Hg<sub>3</sub>ZnS<sub>2</sub>Te<sub>2</sub> (space group #156) by PBEsol -> Voigt–Reuss–Hill shear modulus 15.16 GPa, Young's modulus (Voigt–Reuss–Hill average) 41.38 GPa, elastic modulus C<sub>11</sub> 70.90 GPa, elastic modulus C<sub>12</sub> 41.43 GPa, elastic modulus C<sub>13</sub> 35.50 GPa, elastic modulus C<sub>33</sub> 93.06 GPa